Simulation summary

rev-vdW-DF2//r2SCAN+rVV10 predicts that iPrOH adsorbed on dried amorphous SiO2, with strained, exposed Si and 1.4 free OH per nm² (coverage 0.69 per nm², intact) (remark: the same calculation in r2SCAN+rVV10 missed its lab check; one small patch, and a learned potential made the glass; the surface is metastable, as it has a lower form; at best metastable, as a reacted form is lower in r2SCAN+rVV10) has a binding energy to the surface (negative if bound) of -1.35 eV.

HSE06-D3//r2SCAN+rVV10 gives SiI4 on an unpassivated Si(100) wafer surface, p(2×2) with buckled dimers (molecular adsorption, coverage 0.85 nm⁻²) (remark: the same calculation in r2SCAN+rVV10 missed its lab check; at best metastable, as a reacted form is lower in r2SCAN+rVV10) a binding energy to the surface (negative if bound) of -1.25 eV.

RPBE//rev-vdW-DF2 gives AlH2Cl/Mo(110) (remark: the same calculation in rev-vdW-DF2 missed its lab check; some starts fell apart, so it may be short-lived) a ΔE_ads (negative for stable adsorption) of -2.58 eV and an E_f [reference phases: Al(s), HCl(g), H2(g)] of -2.78 eV.

r2SCAN+rVV10 predicts that BCl3 on the hydroxylated (111) surface of cubic bixbyite Y2O3, 3.1 bridging OH nm⁻² (molecular adsorption, coverage 0.52 nm⁻²) (remark: not checked against measurements) has a binding energy to the surface (negative if bound) of -3.53 eV.